DFT results

[DFT (r2SCAN)] quartz (silicon dioxide) (No. 154), Na_Si defect, 5.56% Na (remark: doubtful: the cell's symmetry or starting geometry may have kept it from a lower structure): M_tot per cell = 3 Bohr magnetons, maximum spin magnetic moment on a single atom = 0.595 Bohr magnetons
[AM05] AuAgCs2Cl2Br4 (No. 139), Se_Cl defect, 1 in 8: M_tot per cell = 1 Bohr magnetons, maximum spin magnetic moment on a single atom = 0.917 Bohr magnetons
[DFT (LDA)] Cd2SSe (R3m), neutral Cd vacancy (site 2 of 8), 48-atom cell (remark: doubtful): M_tot per cell = 0.213 Bohr magnetons, maximum spin magnetic moment on a single atom = 0.055 Bohr magnetons
[DFT (r2SCAN)] CdCrF6 (R-3), neutral Cd-on-Cr antisite, 32-atom cell: M_tot per cell = 4 Bohr magnetons, maximum spin magnetic moment on a single atom = 1.383 Bohr magnetons
[DFT (r2SCAN)] Rb4HCl2Br (No. 10), V_Cl (q = 0) defect (site 2 of 2), 32-atom cell: M_tot per cell = 1 Bohr magnetons, maximum spin magnetic moment on a single atom = 0.017 Bohr magnetons
[r2SCAN+D3(BJ)] KN2O2SF5 (No. 11), P_O defect (2-fold site), 1 in 8: M_tot per cell = 1 Bohr magnetons, maximum spin magnetic moment on a single atom = 0.262 Bohr magnetons
[HISS] rhombohedral vanadium(III) oxide, H_O defect, 1 in 24: M_tot per cell = 33 Bohr magnetons, maximum spin magnetic moment on a single atom = 1.859 Bohr magnetons
[DFT (PBEsol)] ZnMg3O4 (No. 8), Li_Mg defect (site 1 of 3), 1 in 12: M_tot per cell = 0.963 Bohr magnetons, maximum spin magnetic moment on a single atom = 0.143 Bohr magnetons
[DFT (LDA)] boron disulfide (P2_1/c, no. 14), zinc at the boron position (site 2 of 2), 1 of 8 replaced (remark: doubtful: the moment doesn't fit the electron count, so bands are partly filled on this k-mesh): M_tot per cell = 0.555 Bohr magnetons, maximum spin magnetic moment on a single atom = 0.210 Bohr magnetons
[DFT (r2SCAN)] In2MnGeO6 (No. 146), Ga_Mn defect, 1 in 4 (remark: doubtful: the moment doesn't fit the electron count, so bands are partly filled on this k-mesh): M_tot per cell = 15 Bohr magnetons, maximum spin magnetic moment on a single atom = 4.290 Bohr magnetons
[r2SCAN+rVV10] ZnCrPO5 (P-1), neutral Li interstitial, 32-atom cell (remark: doubtful: the moment doesn't fit the electron count, so bands are partly filled on this k-mesh): M_tot per cell = 0.787 Bohr magnetons, maximum spin magnetic moment on a single atom = 2.957 Bohr magnetons
[r2SCAN+rVV10] W2CuYO8 (No. 13), Ni_Cu defect, 1 in 4: M_tot per cell = 1 Bohr magnetons, maximum spin magnetic moment on a single atom = 1.276 Bohr magnetons
[MS-PBEl] double perovskite strontium aluminum niobate, Cd_Nb defect, 1 in 4: M_tot per cell = 3 Bohr magnetons, maximum spin magnetic moment on a single atom = 0.263 Bohr magnetons
[DFT (PBEsol)] SrGe2I6, neutral I vacancy (next to 1 Ge and 2 Sr) in a sheet, 27-atom cell: M_tot per cell = 1 Bohr magnetons, maximum spin magnetic moment on a single atom = 0.140 Bohr magnetons
[DFT (PBEsol)] Al2PAs (No. 156), V_As (q = 0) defect (site 4 of 4), 64-atom cell (remark: doubtful: the moment doesn't fit the electron count, so bands are partly filled on this k-mesh): M_tot per cell = 0.778 Bohr magnetons, maximum spin magnetic moment on a single atom = 0.068 Bohr magnetons
[DFT (LDA)] Al2SSe2 (No. 109), Sb_S defect, 1 in 6: M_tot per cell = 0.999 Bohr magnetons, maximum spin magnetic moment on a single atom = 0.297 Bohr magnetons
[DFT (PBEsol)] RhAgF4 (No. 15), V_Ag (q = 0) defect, 24-atom cell: M_tot per cell = 0.998 Bohr magnetons, maximum spin magnetic moment on a single atom = 0.193 Bohr magnetons
[DFT (PBEsol)] Al5In2P4Sb3 (No. 8), Sn_In defect (next to 4 P), 10% Sn: M_tot per cell = 0.990 Bohr magnetons, maximum spin magnetic moment on a single atom = 0.123 Bohr magnetons
[rVV10] GaIn3Se2S2 (No. 156), V_In (q = 0) defect (site 5 of 6), 48-atom cell (remark: doubtful): M_tot per cell = 0.333 Bohr magnetons, maximum spin magnetic moment on a single atom = 0.031 Bohr magnetons
[r2SCAN+rVV10] zinc-blende GaN (F-43m), Te substituting for Ga, 1 in 16 (remark: doubtful: the moment doesn't fit the electron count, so bands are partly filled on this k-mesh): M_tot per cell = 0.720 Bohr magnetons, maximum spin magnetic moment on a single atom = 0.112 Bohr magnetons
[DFT (PBEsol)] zinc blende cadmium sulphide (No. 216), Ti_Cd defect, 1 in 16 (remark: doubtful): M_tot per cell = 1.922 Bohr magnetons, maximum spin magnetic moment on a single atom = 1.255 Bohr magnetons
[DFT (r2SCAN)] PtSn3S6Se2 (No. 156), Sb_Se defect (next to 3 Pt), 1 in 6 (remark: doubtful): M_tot per cell = 0.125 Bohr magnetons, maximum spin magnetic moment on a single atom = 0.021 Bohr magnetons
[DFT (r2SCAN)] potassium uranate (No. 139), vanadium incorporated on the uranium sublattice, 20% V: M_tot per cell = 1 Bohr magnetons, maximum spin magnetic moment on a single atom = 0.127 Bohr magnetons
[r2SCAN+D3(BJ)-ATM] wurtzite cadmium telluride (No. 186), Ta_Cd defect, 1 in 18 (remark: doubtful: the moment doesn't fit the electron count, so bands are partly filled on this k-mesh): M_tot per cell = 2.75 Bohr magnetons, maximum spin magnetic moment on a single atom = 1.605 Bohr magnetons
[DFT (PBEsol)] V2ZrCaO8 (No. 119), Hf_V defect (site 1 of 2), 1 in 6 (remark: doubtful: the moment doesn't fit the electron count, so bands are partly filled on this k-mesh): M_tot per cell = 0.863 Bohr magnetons, maximum spin magnetic moment on a single atom = 0.098 Bohr magnetons
[DFT (r2SCAN)] lithium niobite (No. 194), Sc_Nb defect, 1 in 8 (remark: doubtful: the moment doesn't fit the electron count, so bands are partly filled on this k-mesh): M_tot per cell = 1.01 Bohr magnetons, maximum spin magnetic moment on a single atom = 0.174 Bohr magnetons
[HISS] L12 FePd3 (Pm-3m), Pb substituting for Pd, 1 in 24 (remark: doubtful): M_tot per cell = 34 Bohr magnetons
[r2SCAN+rVV10] VTiO3 (No. 148), Zr_Ti defect, 1 in 8: M_tot per cell = 0.000 Bohr magnetons, maximum spin magnetic moment on a single atom = 2.011 Bohr magnetons
[r2SCAN+D3(BJ)] stannite silver zinc tin sulfide, Se_Ag defect, 1 in 10 (remark: doubtful: the moment doesn't fit the electron count, so bands are partly filled on this k-mesh): M_tot per cell = 0.750 Bohr magnetons, maximum spin magnetic moment on a single atom = 0.136 Bohr magnetons
[DFT (r2SCAN)] InCuSiTe4 (No. 82), Co_Cu defect, 1 in 5: M_tot per cell = 2 Bohr magnetons, maximum spin magnetic moment on a single atom = 1.911 Bohr magnetons
[hybrid DFT (HSE06)] barium orthovanadate (No. 166), Zr_Ba defect (6-fold site), 16.7% Zr: M_tot per cell = 2 Bohr magnetons
[DFT (PBEsol)] TaGaBaO5 (No. 15), Cd_Ga defect, 1 in 4: M_tot per cell = 1 Bohr magnetons, maximum spin magnetic moment on a single atom = 0.142 Bohr magnetons